{"compound": "a-SiO2 surface with OH coverage of 4.1 nm⁻²", "system": "etch step (*O)3SiF + SF4(g) → (*O)2SiF2 + *OSF3 (SF4 breaking the Si-O back bond), central Si with r(Si–F) = 1.58 Å and r(Si–O) = 1.60, 1.61, 1.63 Å before reaction, scissile bond 1.60 Å, A_cell = 1.45 nm²", "method": "RPBE//r2SCAN+rVV10", "remark": "not checked against measurements; one patch of a glass that a learned potential made; one site of one small amorphous model; the reference surface relaxed to a lower form; the surface is metastable, as it has a lower form", "adsorption energy ΔE_ads of the unreacted species (more negative = more strongly bound) [eV]": 0.07, "energy of reaction (infinitely separated reactants to product) [eV]": 1.18}
{"compound": "Si(001)-2x1:H", "system": "reaction SnCl4(g) + H* → SnCl3* + HCl(g) (exchange with a surface group; the two bonds swap partners) at a surface Si atom, in-plane supercell area 2.36 nm²", "method": "RPBE//r2SCAN+rVV10", "remark": "not checked against measurements", "E_ads of the unreacted molecule (negative = bound) [eV]": 0.39}
{"compound": "otherwise H-covered Si(001)-2×1", "system": "reaction BCl3(g) → BCl2* + Cl* (dissociative adsorption; BCl2 goes to the Ge atom and Cl to the Si atom) at the two atoms of one dimer (bare Si and bare Ge), 2.36 nm² cell", "method": "r2SCAN+rVV10", "remark": "not checked against measurements", "E_ads of the unreacted molecule (negative = bound) [eV]": -0.38, "E_rxn (product vs. separated reactants) [eV]": -2.09}